DFT results

According to HISS, the (0001) surface of Hf6In2N [P-3m1] (10.2 Å film) has a D(E) averaged from about 0.2 eV below to about 0.2 eV above EF of 0.716 states/eV per atom.

According to vdW-DF, the cubic CaLaInGa (110) surface [F-43m] (film 5.3 angstroms in thickness) has a D(E) averaged from about 0.2 eV below to about 0.2 eV above EF of 1.183 states/eV per atom.

According to vdW-DF-C09, Rh3Cu [R-3m] has a D(E) averaged from about 0.2 eV below to about 0.2 eV above EF of 1.156 states/eV per atom and an avg. Fermi velocity vF of 4.286 10⁵ m/s.

According to PBEsol, tetragonal MgMnCu2S4 [I-42m] has a D(E) averaged from about 0.2 eV below to about 0.2 eV above EF of 0.326 states/eV per atom, a degree of spin polarisation around EF of 99.52 %, an isotropic shear modulus μ (Hill approximation) of 15.34 GPa, a Young's modulus (Voigt–Reuss–Hill average) of 43.25 GPa, an elastic stiffness constant C11 of 91.84 GPa and an elastic stiffness constant C12 of 77.68 GPa.